Calculated properties

formula  symmetry  functional  DOS within ~0.4 eV of E_F [states/eV per atom]
Y3CuAl3Si2  P31m  r²SCAN  0.390